DFT results

- SrLa3Pd8 (P3m1): r2SCAN meta-GGA volume 20.1 Å³ per atom
- PdIn2 (Fm-3m): r2SCAN meta-GGA wavelength (dip in reflectance) 530 nm, reflectance (dip in reflectance) 52 %
- SrMn(PO4)2 (P-3): r2SCAN+U mean electron effective mass 23.00 electron masses
- ZrTi2Ir3 (P4/mmm): r2SCAN meta-GGA states at the Fermi level per eV per atom of its element (Zr 4d) 0.71, states at the Fermi level per eV per atom of its element (Ti 3d) 0.82, states at the Fermi level per eV per atom of its element (Ir 5d) 0.22